Formula & Space group & System & Theory & Electron effective mass [m₀] \\
\hline
triclinic Ge1 In8 O16 Si1 & P$\bar{1}$, no. 2 & under 4 GPa pressure & DFT (PBEsol) & 0.21 \\